We ran RPBE ΔSCF on r²SCAN+rVV10 geometries on an F atom (bonded to 2 W of the surface) of reacted SiF4 (split into F3Si (on W) and F (on W)) on bare W(110) (coverage 0.88 per nm²) (remark: its lab check passed, but had no case like this; other products may be lower) and found that its F 1s core-level binding energy relative to EF (calibrated against one experimental peak) is 684.21 eV.
We ran RPBE ΔSCF on r²SCAN+rVV10 geometries on a B atom (bonded to 3 Br) of gaseous boron tribromide (BBr3) (isolated-molecule calculation) and found that its B 1s BE (vs. E_vac, one-point calibration to experiment) is 199.24 eV and its EB(B 1s) − EB(B 1s of B bonded to 3 Cl in gas-phase BCl3) is -0.74 eV.
We ran ωB97M-V/SMD//B3LYP-D4 with no outer waters on aqueous [ZrF(OH)3(H2O)2] (distorted octahedral, singlet) and found that its Zr IAO atomic charge is 1.74 e, its fluorine ligand partial charge from intrinsic atomic orbital analysis is -0.59 e, its average intrinsic atomic orbital (IAO) charge per coordinated water molecule is 0.16 e, its mean IAO partial charge on the OH ligands is -0.49 e and its max q_IAO(H) is 0.436 e.
We ran PBEsol on Y-doped wurtzite Al0.67Sc0.33N with Y on 8.33% of cation sites (cell and ions relaxed to zero stress, single Al28Sc16Y4N48 SQS cell) (remark: not checked against measurements) and found that its a lattice parameter is 3.333 Å and its cell parameter c is 4.990 Å.
We ran rev-vdW-DF2 on the band of the antisymmetric C-H stretch of CH3 bonded to N (the higher in wavenumber of 2 such; 6 modes per cell) at the reacting site after the step O-H* + SiMe2(NMe2)2 → O-SiMe(NMe2)2* + CH4 on (101)-oriented alpha-cristobalite SiO2 with 4.9 Q3 Si-OH surface sites per nm² (1.6 nm² supercell) (remark: not checked against measurements; the product may have lower forms) and found that its IR intensity per cell from the dynamic dipole normal to the surface is 26 km/mol.
We ran scalar-relativistic CCSD(T) on the isolated neutral Be–O diatomic system (head-on impact, CM-frame energies, lowest electronic state obtained) (remark: not checked against measurements; less sure, as one determinant describes the pair poorly) and found that its turning-point distance for a collision energy of 3000 eV is 0.0913 Å.
We ran r2SCAN on a Ga atom (neighbours O at 1.83, 1.93, 1.93 and 2.21 Å; H at 1.61 Å; nearest metal Ga at 3.03 Å; 1.61 Å from the defect) at an O vacancy holding one H (charge 0; as H on metal; the missing O was bonded to 1 In and 3 Ga; nearest metals Ga at 2.1 Å, In at 2.1 Å, Ga at 2.3 Å, Ga at 2.4 Å and Ga at 3.3 Å) in amorphous In-Ga oxide (In:Ga = 1:2) (remark: not checked against measurements; a learned potential made the glass; this method's Ga and In couplings were 30 to 70% too small in two measured radicals; the isotropic part lacks core polarization; this form is never the stable one in HSE06) and found that its isotropic hyperfine coupling a_iso of gallium-69 is 746 MHz, its principal hyperfine parameter Aii(⁶⁹Ga), smallest by absolute value is 720 MHz, its ⁶⁹Ga hyperfine coupling Ayy (intermediate-magnitude principal value) is 720 MHz and its ⁶⁹Ga hyperfine principal value (largest in magnitude) is 797 MHz.
We ran DD-r²SCAN on a nickel atom occupying a hafnium lattice site (Ni_Hf) in monoclinic hafnia (lowest formation energy configuration for each q) (remark: the spin is unsure; not checked against measurements) and found that its relaxation volume of the defect with charge 0 is -0.7 Å³.
When the reaction chd* → cyclo[CH2CHCHCHCHCH]* + H* on N/Ti-terminated TiN(100) (chd: 1,3-cyclohexadiene) is calculated with r²SCAN+rVV10//rev-vdW-DF2 (remark: not checked against measurements), the ΔE_rxn (species adsorbed separately) is 0.00 eV.
We ran PBE0-D3(BJ)//ωB97X-D3(BJ) on the protolytic elimination of HF from TaF5 + HCl to form TaClF4 in the gas phase (remark: the same calculation in ωB97M-V missed its lab check on transition metals' reaction enthalpies) and found that its molar reaction enthalpy ΔrH at T = 298 K is 26.6 kJ mol⁻¹.
When gaseous Ti(C5Me5)(NEtMe)3 is calculated with PBE0-D3(BJ), the molecular dipole is 0.78 D, the HOMO energy level is -5.12 eV, the computed frontier orbital energy gap is 4.43 eV, the zero-point vibrational correction is 1458.1 kJ mol⁻¹, the standard molar entropy at 298 K is 785 J/(mol K) and the wavenumber of the strongest IR-active mode in the harmonic approximation is 2972 cm^-1.
We ran rev-vdW-DF2 on the cyclic surface species cyclo[C(CH2CH3)(SiH3)CHCHCHCH] on the mixed nickel/silicon-terminated NiSi(111) face (remark: some starts fell apart, so it may be short-lived) and found that its ΔZPE of adsorption is -0.01 eV, its q_ads (Bader) is -1.86 e, its ΔΦ upon adsorption (1 adsorbate per 1.16 nm²) is -0.38 eV and its highest harmonic wavenumber of the adsorbate is 3013 cm^-1.
We ran HSE06 on r²SCAN geometries on an O atom (bonded to 2 In and 2 Zn; 2.84 Å from the defect) at interstitial H (charge +1; as a hydroxyl; nearest metals Zn at 2.5 Å, Zn at 2.6 Å, In at 2.6 Å, In at 2.6 Å and Zn at 2.8 Å) in amorphous In-Zn oxide (In:Zn = 1:2) (remark: such values missed their lab check; a learned potential made the glass) and found that its nuclear quadrupole coupling constant C_Q of ¹⁷O is 2.78 MHz.
We ran PBEsol + Landauer transport on the Σ3 (110) twist grain boundary in CsCl-type IrAl (remark: the same calculation in r2SCAN missed its lab check on pure metals' clean boundaries) and found that its areal resistance is 8.97 fΩ m², its average electron reflection coefficient is 74.4 % and its area-normalised Landauer conductance, G/A is 0.08292 ×10¹⁵ S/m².
When the reaction MoCp(CO)2(NO)* → Mo(CO)2(NO)* + (Cp)* on Mo(321) precovered with 1.8 (Cp) per nm² (1.67 nm² cell) is calculated with RPBE//rev-vdW-DF2 (remark: the barrier may be far too high, as the path may not begin at the reactant's lowest pose; the clean surface's value is doubtful), the ΔETS relative to the clean surface (gas-phase reference for both) is 1.87 eV.
We ran r²SCAN + Boltzmann transport with a constant mean free path on the lutetium gold silicide LuAuSi [No. 187] (DFT-r2SCAN optimised crystal structure) (remark: not checked against measurements) and found that its transverse ordinary magnetoresistance Δρ/ρ0 (three-axis mean, B × mean free path = 100 T·nm) is 1.4 %, its transverse ordinary magnetoresistance Δρ/ρ0 (three-axis mean, B × mean free path = 1000 T·nm) is 76 %, its orbital LMR at B × MFP = 100 T nm (mean of three axes) is 0.15 % and its orbital LMR at B × MFP = 1000 T nm (mean of three axes) is 3.1 %.